Calculated properties

r²SCAN+D3(BJ) predicts that trigonal Pt3Se6Te2Ti (P3m1) has a density of electronic states g(E) within roughly 0.4 eV on either side of the Fermi level of 0.324 states/eV per atom, a near-EF spin polarization of 18.19 % and a largest single-site spin moment (m_max) of 0.200 μ_B.

PBEsol predicts that Ba3SrFe2S9 (P3m1) (remark: not the ground state) has a density of electronic states g(E) within roughly 0.4 eV on either side of the Fermi level of 0.826 states/eV per atom and a largest single-site spin moment (m_max) of 2.015 μ_B.

MS2 predicts that monoclinic As8Mo3Ti (Pm) has a density of electronic states g(E) within roughly 0.4 eV on either side of the Fermi level of 0.416 states/eV per atom.

LDA gives trigonal IrMoO6Ru (P-3m1) (P-3m1-ordered, unlike-pair fraction 33%) (remark: not the ground state) a density of electronic states g(E) within roughly 0.4 eV on either side of the Fermi level of 0.412 states/eV per atom, a near-EF spin polarization of -19.41 % and a largest single-site spin moment (m_max) of 1.444 μ_B.

mBEEF predicts that cubic LuNaRhSb (P-43m) has a density of electronic states g(E) within roughly 0.4 eV on either side of the Fermi level of 0.344 states/eV per atom.

PBEsol gives Nb5Si3 (I4/mcm) a density of electronic states g(E) within roughly 0.4 eV on either side of the Fermi level of 0.428 states/eV per atom.

LDA (VWN) predicts that Y8Te3 (R-3m) has a density of electronic states g(E) within roughly 0.4 eV on either side of the Fermi level of 1.206 states/eV per atom.

PBEsol gives tetragonal Co7Fe2Mn5 (P4/mmm) a density of electronic states g(E) within roughly 0.4 eV on either side of the Fermi level of 0.822 states/eV per atom, a near-EF spin polarization of 43.58 %, a VRH shear modulus G of 114.2 GPa, a VRH-averaged elastic modulus E of 292.1 GPa, a c11 of 327.1 GPa and a c12 of 167.9 GPa.

PBEsol predicts that tetragonal Au3CrPd4 (I4/mmm) (antiferromagnetic order between adjacent (001) planes) (remark: doubtful) has a density of electronic states g(E) within roughly 0.4 eV on either side of the Fermi level of 0.862 states/eV per atom, a largest single-site spin moment (m_max) of 3.001 μ_B and an energy relative to the FM-initialized state of 41.98 meV per Cr atom.

OFR2 gives cubic Fe15Pt (Pm-3m) a density of electronic states g(E) within roughly 0.4 eV on either side of the Fermi level of 0.817 states/eV per atom, a near-EF spin polarization of 12.62 % and a largest single-site spin moment (m_max) of 2.503 μ_B.

vdW-DF3-opt1 gives trigonal Ba3CoCu2La6 (P-31m) (P-31m-ordered, unlike-pair fraction 67%) a density of electronic states g(E) within roughly 0.4 eV on either side of the Fermi level of 1.583 states/eV per atom.

r²SCAN+SOC predicts that orthorhombic HfPRh (Pnma) ((001) biaxial strain, ε∥ = +3%, ε⊥ = 0) (remark: doubtful) has a density of electronic states g(E) within roughly 0.4 eV on either side of the Fermi level of 0.211 states/eV per atom.